Calculated properties

1. OH⁻-induced Si–Si cleavage of SiH2(OH)-Si(OH)3 in water (cluster model for Si), 3 additional explicit water molecules, 1 M etchant, associative mechanism: PBE0-D3(BJ)/SMD//B3LYP-D4 (remark: this method missed its lab check; the change with temperature is unreliable) log10 of the Eyring rate per bond in s⁻¹ (80 °C, 1 mol/L of etchant) 3.8
2. the aqueous cleavage of the Si-O bond of Si(OH)3-OTi(OH)3 (a cluster model of a silicate of Ti) by HF, 3 further explicit waters, etchant at 1 mol/L, associative path: LC-ωPBE-D3(BJ)/SMD//B3LYP-D4 (remark: this method missed its lab check; the change with temperature is unreliable; the metal has fewer neighbors than in many solids, so may react far more easily than its film; the metal may hold too few waters; forms with a further bridge, which can be much lower, were left out) log10 of the Eyring rate per bond in s⁻¹ (80 °C, 1 mol/L of etchant) 3.6
3. the aqueous cleavage of the Si-Si bond of SiH(SiH3)(OH)-SiH3 (a cluster model of silicon) by acid hydrolysis with H3O⁺, 3 further explicit waters, etchant at 1 mol/L, associative path: r2SCAN-D4/SMD//B3LYP-D4 (remark: this method missed its lab check; the change with temperature is unreliable; probably too high, as the hydronium must stay beside the bond) log10 of the Eyring rate per bond in s⁻¹ (80 °C, 1 mol/L of etchant) -11.0, log10 of the Eyring rate per bond in s⁻¹ (160 °C, 1 mol/L of etchant) -8.6
4. the aqueous cleavage of the Hf-O bond of Hf(OH)3-OZr(OH)3 (a cluster model of doped or mixed HfO2) by F⁻, 3 further explicit waters, etchant at 1 mol/L, a path on which the metal first binds the new group: PBE0-D3(BJ)/SMD//B3LYP-D4 (remark: this method missed its lab check; the change with temperature is unreliable; the metal has fewer neighbors than in many solids, so may react far more easily than its film; the metal may hold too few waters; ωB97M-V's barriers on metals are below measured ones; forms with a further bridge, which can be much lower, were left out) log10 of the Eyring rate per bond in s⁻¹ (80 °C, 1 mol/L of etchant) 4.7
5. aqueous Si(NHSiH3)(OSiH3)(OH)-OSiH3 + HF reaction (Si–O cleavage, silicon oxynitride cluster model), 3 additional explicit water molecules, 1 M etchant, associative mechanism: LC-ωPBE-D3(BJ)/SMD//B3LYP-D4 (remark: this method missed its lab check; the change with temperature is unreliable) log10 of the Eyring rate per bond in s⁻¹ (80 °C, 1 mol/L of etchant) 2.8
6. the aqueous cleavage of the Si-Si bond of SiH(SiH3)(OH)-SiH3 (a cluster model of silicon) by water, 3 further explicit waters, in pure water, associative path: PBE0-D3(BJ)/SMD//B3LYP-D4 (remark: this method missed its lab check; the change with temperature is unreliable) log10 of the Eyring rate per bond in s⁻¹ (80 °C, in pure water) -3.4, log10 of the Eyring rate per bond in s⁻¹ (160 °C, in pure water) -1.9
7. aqueous cleavage of the Si-N bond of Si(NH2)2F-NHSiH3 (a cluster model of silicon nitride) by HO2⁻ (keeping its O-O bond), 3 additional explicit water molecules, 1 M etchant, associative mechanism: LC-ωPBE-D3(BJ)/SMD//B3LYP-D4 (remark: this method missed its lab check; the change with temperature is unreliable; probably overstates the barrier, as another protonated group would leave first; ωB97M-V's Si-N barriers are far below those from measured etch rates) log10 of the Eyring rate per bond in s⁻¹ (80 °C, 1 mol/L of etchant) 5.0
8. wet-etch step in which HF in water breaks the Ge-Si bond of the SiGe cluster model GeH(SiH3)(OH)-SiH3, 3 additional explicit water molecules, 1 M etchant, associative mechanism: ωB97M-V/C-PCM//B3LYP-D4 (remark: this method missed its lab check; the change with temperature is unreliable; ωB97M-V's barriers for Ge and SiGe are far above those from measured etch rates) log10 of the Eyring rate per bond in s⁻¹ (80 °C, 1 mol/L of etchant) -12.8
9. breaking of the Ge-O bond in a cluster model of GeO2, Ge(OH)3-OGe(OH)3, on reaction with H2PO4⁻ in the aqueous phase, 3 additional explicit water molecules, 1 M etchant, associative mechanism: PBE0-D3(BJ)/SMD//B3LYP-D4 (remark: this method missed its lab check; the change with temperature is unreliable) log10 of the Eyring rate per bond in s⁻¹ (80 °C, 1 mol/L of etchant) 6.3, log10 of the Eyring rate per bond in s⁻¹ (160 °C, 1 mol/L of etchant) 6.5
10. Si-H bond oxidation by H2O2 in aqueous solution (Si cluster model SiH(SiH3)2-H), reactants plus 3 explicit H2O, etchant conc. 1 M, multistep oxidative route: PBE0-D3(BJ)/SMD//B3LYP-D4 (remark: this method missed its lab check; the change with temperature is unreliable) log10 of the Eyring rate per bond in s⁻¹ (80 °C, 1 mol/L of etchant) -8.0
11. aqueous-phase Si–C scission by F⁻ in the Si(OH)3-CH2SiH3 cluster model of SiC or SiCO, no further explicit waters, etchant at 1 mol/L, associative path: LC-ωPBE-D3(BJ)/SMD//B3LYP-D4 (remark: this method missed its lab check; the change with temperature is unreliable; B3LYP-D4 and ωB97M-V disagree, so the saddle may be misplaced; with so few waters the separated reactants lie too high, so the etchant seems too reactive) log10 of the Eyring rate per bond in s⁻¹ (80 °C, 1 mol/L of etchant) -2.6
12. the aqueous cleavage of the Ge-Sn bond of GeH2(OH)-SnH3 (a cluster model of GeSn) by HF2⁻, 3 further explicit waters, etchant at 1 mol/L, direct path with no adduct: ωB97M-V/C-PCM//B3LYP-D4 (remark: this method missed its lab check; the change with temperature is unreliable) log10 of the Eyring rate per bond in s⁻¹ (80 °C, 1 mol/L of etchant) -3.1